Computed values

Q: What does HSE06 ΔSCF on r2SCAN+rVV10 geometries give for a Sn atom (in C4H12N2Sn; bonded to 2 N, and to N of the surface) of reacted Sn(NMe2)4 (split into C4H12N2Sn (on Al and N), C2H6N (on Al and N) and C2H6N (on Al)) on bare AlN (10-10) substrate (coverage 0.59 per nm²) (remark: its lab check passed, but had no case like this; its calibration, in a metal, may not carry over; other products may be lower)?
A: The BE(Sn 3d5/2) relative to E_vac of the surface prior to adsorption (single-line experimental calibration) is 490.23 eV.

Q: What does r2SCAN ΔSCF on r2SCAN+rVV10 geometries give for a surface Sn atom (bonded to 5 O, and to N of the adsorbate; 1.9 Å below the adsorbate-free surface's top heavy atom) beside the adsorbed product of the step OH* + N2H4 → NHNH2* + H2O on hydroxylated rutile SnO2(110) with 4.7 terminal and 4.7 bridging OH per nm² (coverage 0.78 per nm²) (remark: its lab check passed, but had no case like this; its calibration, in a metal, may not carry over; the product may have lower forms)?
A: The BE(Sn 3d5/2) relative to E_vac of the surface prior to adsorption (single-line experimental calibration) is 492.06 eV.